Ge impurity at the fcc-Cu Σ13(320)[001] STGB, one solute atom per 0.69 nm²; RPBE (remark: the same calculation in r2SCAN missed its lab check); E_seg at the most favorable segregation site, relative to a substitutional site in bulk Cu (negative if bound) -0.22 eV